AlZr3C2 MAX phase, Mg_Zr (6-fold site), 1 in 24 | PET-OMAD-S (machine-learned potential) | substitution energy: 3.46 eV
(10-10)-oriented trigonal Ir2LaMgGe2 surface in P-3m1, No. 164, 11.2 Å film | DFT (PBEsol) (remark: doubtful) | density of states within about 0.2 eV of the Fermi level: 0.576 states/eV per atom
tetragonal RhFe4Ti5 in P4/mmm, No. 123 | SevenNet-0 (machine-learned potential) (remark: without LO-TO splitting) | top optical phonon: 287 cm⁻¹
Zr6RuBi2 in P31m, neutral Zr-on-Bi antisite, 27-atom cell, from the pure elements | vdW-DF2 (remark: doubtful: it includes the strain energy of another functional's geometry) | defect formation energy: 0.99 eV
Nb2WMoSi8 in Cmm2, neutral W-on-Si antisite (next to 1 Mo, 4 Nb and 5 Si), 36-atom cell, from the pure elements | r2SCAN meta-GGA | defect formation energy: 2.81 eV
trigonal V2UO6 in P-31m, No. 162 | PBEsol+U | largest spin moment on one atom: 1.416 μB
(110)-oriented tetragonal ordered Hg0.5Zn0.5Se surface in I-42d, No. 122, 8.3 Å film | DFT (PBEsol) | surface energy: 0.29 J/m²
Ti2FePtSb2 in I-42d | r2SCAN meta-GGA | energy of formation: -0.71 eV per atom
orthorhombic In2ScYN4 in Cmmm, No. 65, P_N (next to 4 In, 1 Sc and 1 Y), 1 in 16 | BEEF-vdW | calculated gap between filled and empty levels: 0.000 eV
Mg2CdS2Se in Cmc21, (010) surface, 3.6 Å film | HSE06 hybrid DFT | mean distance to the nearest neighbour: 2.400 Å | distance between the film's outermost nuclei: 2.220 Å | shortest distance between two atoms: 2.357 Å
orthorhombic Al3Cu2NiScY2 in Amm2, No. 38 | r2SCAN meta-GGA | lattice constant a: 3.854 Å | lattice constant b: 12.11 Å | lattice constant c: 6.930 Å
(010)-oriented monoclinic NiVGe surface in P21/m, No. 11, 4.0 Å film | HSE06 hybrid DFT | density of states within about 0.2 eV of the Fermi level: 0.418 states/eV per atom
trigonal ZnAg2Y3Mg3 in P31m, No. 157, Zn_Ag^{×}, 27-atom cell | AM05 | density of states within about 0.4 eV of the Fermi level: 0.784 states/eV per atom
tetragonal Pt7ScCa2P3 in I-4m2, No. 119, Vac_P^{×} (4-fold site), 26-atom cell | r2SCAN meta-GGA | mean outward shift of the defect site's first shell of neighbours: -0.125 Å | largest shift of a host atom: 0.139 Å
delafossite CuYO2 in R-3m, No. 166 | LC-ωPBE | calculated widest gap near the Fermi level: 9.068 eV | calculated gap between filled and empty levels: 9.068 eV [measured: CuYO2 (phase not stated): optical gap = 3.5 eV]
orthorhombic Cu2VTa3 in Amm2, No. 38 | DFT (PBEsol) | energy of formation: 0.07 eV per atom
monoclinic CoMo6Ti in C2/m, No. 12, Ti_Mo^{×} (next to 2 Co, 10 Mo and 2 Ti), 24-atom cell | r2SCAN meta-GGA | mean outward shift of the defect site's first shell of neighbours: 0.004 Å | largest shift of a host atom: 0.026 Å
ZrSHBr, Vac_Br^{×} in a sheet, 48-atom cell | r2SCAN+rVV10 | calculated gap between filled and empty levels: 0.769 eV
hexagonal Gd2O3 in P-3m1, Mo substituting for Gd, 1 in 12 | DFT (PBEsol) | net spin moment of the cell: 80 μB | largest spin moment on one atom: 6.850 μB
(001)-oriented monoclinic Rh4Cr3 surface in C2/m, No. 12, 11.6 Å film | HSE12 | density of states within about 0.2 eV of the Fermi level: 0.686 states/eV per atom
(11-20)-oriented trigonal BiIn2NiPd surface in P3m1, No. 156, 4.5 Å film | r2SCAN+rVV10 | density of states within about 0.2 eV of the Fermi level: 0.673 states/eV per atom
tetragonal NiPt2W in I4/mmm, No. 139 | DFT (PBEsol) | volume: 13.9 Å³ per atom
(0001)-oriented hexagonal Zn3Au3Ca surface in P63/m, No. 176, 10.5 Å film | HSE12 (remark: doubtful: it includes the strain energy of another functional's geometry) | surface energy: 0.84 J/m²
(001)-oriented monoclinic Cr2ScTe4 surface in C2/m, No. 12, 18.4 Å film | DFT (PBEsol) | work function: 4.95 eV